Computed values

- t-phase (P42/nmc) ZrO2 with Mg dopants on 3.12% of cation sites and both compensating (1.56%) and uncompensated (3.12%) vacancies on the O sublattice, 0 GPa, Zr31MgO61 quasirandom supercell, single configuration: HSE06 (remark: not checked against measurements) calculated bandgap (counting any defect levels) 1.7 eV
- Pca2₁ HfO2 with 6.25% Ce on the cation sites, in-plane lattice fixed to the polar phase's (001) plane at +3% biaxial strain, most stable orientation of this phase, one Hf30Ce2O64 special quasirandom structure: HSE06 on r2SCAN+rVV10 geometries (remark: not checked against measurements) calculated bandgap (counting any defect levels) 3.9 eV
- monoclinic (P21/c) ZrO2 with V on 3.12% of cation sites and N on 1.56% of anion sites, 0 GPa, Zr31VO63N quasirandom supercell, single configuration: LDA (remark: not checked against measurements) calculated bandgap (counting any defect levels) 2.3 eV
- antipolar orthorhombic (Pbca) HfO2 with Sc on 12.5% of the cation sites and compensating vacancies on 3.12% of the O sites, clamped to the polar phase's (001) plane at 0% biaxial strain, in its own lowest orientation, one quasi-random Hf28Sc4O62 cell: HSE06 on r2SCAN+rVV10 geometries (remark: not checked against measurements) calculated bandgap (counting any defect levels) 5.4 eV
- Ce-doped monoclinic HfO2 (P21/c) with 12.5% of cation sites substituted, in-plane lattice fixed to the polar phase's (111) plane at 0% biaxial strain, most stable orientation of this phase, one Hf28Ce4O64 special quasirandom structure: HSE06 on r2SCAN+rVV10 geometries (remark: not checked against measurements; the monoclinic phase is strongly distorted) calculated bandgap (counting any defect levels) 4.0 eV
- monoclinic (P21/c) Hf0.75Zr0.25O2 with Sc on 6.25% of the cation sites and compensating vacancies on 1.56% of the O sites, stress-free, one quasi-random Hf23Zr7Sc2O63 cell: HSE06 on r2SCAN+rVV10 geometries (remark: not checked against measurements) calculated bandgap (counting any defect levels) 5.1 eV
- wz-GaN:Zn,W with 25% Zn and 8.33% W as percentages of all cation sites, zero pressure, single Ga32Zn12W4N48 SQS realization, lowest switching path found with all atoms free to move independently, 48 f.u.: HSE06 on r2SCAN+rVV10 geometries calculated bandgap (at the transition state) 1.1 eV
- Hf0.5Zr0.5O2 + 6.25 at.% Tb (cation basis), orthorhombic Pbca, antipolar, with 1.56% of O sites empty to balance the dopant charge, 0 GPa, Hf15Zr15Tb2O63 quasirandom supercell, single configuration: HSE06 on r2SCAN+rVV10 geometries (remark: not checked against measurements; 4f levels left out) calculated bandgap (counting any defect levels) 5.0 eV
- antiparallel MgCl2/HfS2 heterobilayer with AbC BaC stacking (MgCl2 on top), stacking notation starts at the bottom, capitals mark anions, common in-plane lattice imposed on the layers: LDA (remark: not checked against measurements) calculated bandgap 1.0 eV
- a bilayer of ZrSSe (S-Zr-Se from the bottom) on SnSe2 in AbC AbC stacking, sites lettered from the bottom, anions in capitals, strained to a common lattice: r2SCAN+rVV10 (remark: not checked against measurements) calculated bandgap 1.0 eV
- Pca2₁ Hf0.5Zr0.5O2 with 6.25% Sn on the cation sites, (111) film, -2% epitaxial strain, one Hf15Zr15Sn2O64 SQS supercell: r2SCAN+rVV10 (remark: not checked against measurements) calculated bandgap (counting any defect levels) 4.4 eV
- La- and H-doped o-ZrO2 (Pca2₁), La on 6.25% of cation sites and H on 3.12% of anion sites, fully relaxed, one Zr30La2O62H2 SQS, uniform switching through the tetragonal P4_2/nmc structure: HSE06 on r2SCAN+rVV10 geometries calculated bandgap (at the transition state) 5.5 eV